formula & space group & system & method & remark & result \\
\hline
As1 Se3 Si1 & R-3, no. 148 & (0001) facet, outermost layer 3 Se, subsurface Si & r²SCAN+rVV10 & - & out-of-plane displacement of outer selenium atoms (positive away from the slab centre) 0.12 Å \\
Rh2O3 & Pbcn & (010) surface, ending in O over 2 O & DFT (r2SCAN) & - & WF 5.54 eV \\
cubic Y2O3 & Ia-3 & vacancy of O next to a vacancy of Y & hybrid DFT (HSE06) & the host may rearrange around v_O–v_Y(+3); the host may rearrange around v_Y(+2); a lower state of v_Y(+2) may be missing & E$_b$ for Fermi level at the host's own trapped hole's level (isolated defects minus complex) 0.61 eV \\
niobium tungsten oxide (NbWO$_5$) & C2/c, no. 15 & neutral Nb monovacancy, niobium-rich environment & r²SCAN+U & Another defect let the crystal relax to a form that is 6 meV per atom lower, so the crystal is unstable at 0 K & defect formation energy 5.35 eV \\
Ba2 O7 Si2 Zn1 & C2/c, no. 15 & (110) facet, outermost layer O, subsurface O and Si, from the bulk band edges & DFT (r2SCAN) & - & electron affinity 1.95 eV \\
lanthanum gallium oxide (La$_3$GaO$_6$) & Cmc2$_1$, no. 36 & (110) facet, outermost layer O, subsurface La, O and Ga & DFT (r2SCAN) & - & E$_{surf}$ 0.87 J/m^2 \\
B2 TiPt & Pm-3m, no. 221 & (100) facet, outermost layer a half-occupied layer of Pt, subsurface Ti & DFT (r2SCAN) & - & isotropic part of the surface stress tensor (positive for tension) 3.9 N/m \\
ordered Hg$_{0.2}$Cd$_{0.8}$Se & R3m, no. 160 & (11-20) facet, outermost layer HgCd$_4$Se$_5$, subsurface HgCd$_4$Se$_5$, from the bulk band edges & r²SCAN+rVV10 & - & electron affinity 5.31 eV \\
rhombohedral barium bismuth oxide & - & N on the O site, optimal growth conditions for forming the defect & r²SCAN with HSE06 band edges & further charges may be stable & E$_f$(q = +1, E$_F$ = E$_{VBM}$) 3.43 eV \\
4H-carborundum & - & interstitial Cl diffusion, singly positive & hybrid DFT (HSE06) & - & migration energy for two-dimensional diffusion in the (0 0 1) plane 2.10 eV \\
silver phosphide (AgP$_{15}$) & P-1, no. 2 & Ag monovacancy & hybrid DFT (HSE06) & - & (0/1-) level relative to the valence band maximum 0.37 eV; (0/1-) level's depth below the conduction band minimum 1.28 eV \\
stannite-type AZTS & - & Sb on the Sn site & r²SCAN with HSE06 band edges & - & emission linewidth at room temperature for hole capture by the 0 charge state 0.34 eV \\
silver copper tantalum sulfide (AgCu$_2$TaS$_4$) & P-42m, no. 111 & (100) facet, outermost layer a half-occupied layer of Cu, subsurface 2 S & DFT (r2SCAN) & - & E$_{surf}$ 0.46 J/m^2 \\
ordered W$_{0.75}$Mo$_{0.25}$Se$_2$ & P-6m2, no. 187 & W monovacancy, Wyckoff position 1a (0, 0, 0) & r²SCAN+rVV10 with HSE06 band edges & further charges may be stable & number of singly occupied orbitals in the +1 charge state 1; number of singly occupied orbitals in the 0 charge state 2; number of singly occupied orbitals in the -1 charge state 3; number of singly occupied orbitals in the -2 charge state 0.00 \\
CaCo2O4 & Pnma & - & DFT (r2SCAN) & - & minimum cobalt–oxygen bond distance d$_{min}$ 1.89 Å; minimum calcium–oxygen bond distance d$_{min}$ 2.32 Å \\
Ca3InN3 & Cmcm & (010) surface, ending in Ca over Ca2N3, from the bulk band edges & hybrid DFT (HSE06) & - & electron affinity 2.74 eV \\